First-principles data

CaGa2O4 (Pnma), (130) surface
functional: DFT (PBEsol)
surface energy σ: 0.93 J m⁻²

SrAuIn4 intermetallic (Cmcm), (100) surface
functional: r2SCAN meta-GGA
surface energy σ: 0.63 J m⁻²

ordered BeGe0.5Si0.5N2 (Pc), (210) surface
functional: r2SCAN meta-GGA
surface energy σ: 2.30 J m⁻²

Cd4SiAs4 (P21), (110) surface
functional: r2SCAN+rVV10
remark: perhaps lowered by a distortion
surface energy σ: 0.63 J m⁻²

NiCuBe2 (Fm-3m), (110) surface, no spin
functional: r2SCAN meta-GGA
surface energy σ: 2.11 J m⁻²

LiLaMg2 intermetallic (P4/nmm), (110) surface
functional: r2SCAN meta-GGA
surface energy σ: 0.85 J m⁻²

Bi3InS6 (R3m), (11-20) surface
functional: r2SCAN+rVV10
surface energy σ: 0.61 J m⁻²

MgPd3O7 (magnesium palladium oxide) (R-3), (0001) surface
functional: r2SCAN meta-GGA
surface energy σ: 0.28 J m⁻²

ordered Sr0.5Ca0.5MnBiH (Pmma), (112) surface
functional: r2SCAN meta-GGA
surface energy σ: 0.51 J m⁻²

Ti3Nb2C3N2 (P-3m1), (01-12) surface
functional: r2SCAN meta-GGA
surface energy σ: 1.91 J m⁻²

Zn14Ta13S15 (P-4m2), (001) surface
functional: r2SCAN meta-GGA
remark: perhaps lowered by a distortion
surface energy σ: 0.67 J m⁻²

PaAu2Sn intermetallic (I4/mmm), (100) surface
functional: r2SCAN meta-GGA
surface energy σ: 0.95 J m⁻²

AgIn3 (Pm-3m), (221) surface
functional: DFT (PBEsol)
surface energy σ: 0.46 J m⁻²

Zr8Ta3SbO26 (C2), (112) surface
functional: r2SCAN meta-GGA
surface energy σ: 1.63 J m⁻²

LaS (lanthanum sulfide) (P63/mmc), (10-10) surface
functional: r2SCAN meta-GGA
surface energy σ: 0.77 J m⁻²

TaReB (tantalum rhenium boride) (Pmma), (311) surface
functional: r2SCAN meta-GGA
surface energy σ: 3.35 J m⁻²